According to HSE06, TiSi2O6 (space group I-42d) has a cell volume per atom of 18.4 Å^3/atom.
According to r2SCAN, the Ti-Fe-In compound Ti5Fe4In2 (space group No. 65) has a cell volume per atom of 15.6 Å^3/atom.
According to PBEsol, Pb12O17 (space group P2/m) has a cell volume per atom of 17.4 Å^3/atom.
According to r²SCAN+rVV10, La4ZnSb2 (space group I-42d) has a cell volume per atom of 31.4 Å^3/atom.
At the r²SCAN+rVV10 level, Be(HCO3)2 (space group No. 15) shows a cell volume per atom of 9.4 Å^3/atom.
At the r²SCAN+rVV10 level, NaAlSiTeSe2S (space group No. 1) shows a cell volume per atom of 27.2 Å^3/atom.
At the r²SCAN+rVV10 level, the Ga-Sn-Bi compound Ga2SnBi2 (space group No. 139) shows a cell volume per atom of 25.8 Å^3/atom.
At the r²SCANh level, Ag16PbCd8Ge7S32 (space group No. 1) shows a cell volume per atom of 23.3 Å^3/atom.